Calculated properties

- Nb-substituted Ir(100) (one host atom replaced in the top layer): rev-vdW-DF2 (remark: the real surface reconstructs, unlike this one) perpendicular height of niobium measured from the outermost atoms of the clean surface 0.14 Å, Nb off-centering distance 0.14 Å, Nb–Ir NN distance 2.71 Å, Bader charge of the niobium atom 1.33 e, largest atomic displacement in the host lattice 0.06 Å
- single Nb-for-Ti substitution 0.8 Å under the mixed Si–Ti termination of TiSi(210), setting with a > c > b: rev-vdW-DF2 perpendicular height of niobium measured from the outermost atoms of the clean surface -0.86 Å, Nb off-centering distance 0.03 Å, Nb–Si NN distance 2.52 Å, Nb–Ti NN distance 3.14 Å, Bader charge of the niobium atom 0.74 e, largest atomic displacement in the host lattice 0.04 Å
- one Nb_Ti substitutional defect at 4.2 Å depth under the TiN(100) surface: rev-vdW-DF2 (remark: run without spin, though it may be magnetic) perpendicular height of niobium measured from the outermost atoms of the clean surface -4.22 Å, Nb off-centering distance 0.02 Å, Nb–N NN distance 2.16 Å, Nb–Ti NN distance 2.94 Å, Bader charge of the niobium atom 1.76 e, largest atomic displacement in the host lattice 0.07 Å